{"compound": "tetragonal GeO₂", "system": "vacancy on the O sublattice, charge +1, spin 1/2, about C2v symmetry, nucleus: Ge with 6 O at 1.87 to 1.95 Å, 3.41 Å from the atom with the most spin", "method": "HSE", "remark": "this charge is never the stable one; the isotropic part lacks core polarization", "principal ⁷³Ge hyperfine value (smallest in size) [MHz]": -32.4, "principal ⁷³Ge hyperfine value (middle in size) [MHz]": -32.4, "principal ⁷³Ge hyperfine value (largest in size) [MHz]": -36.5}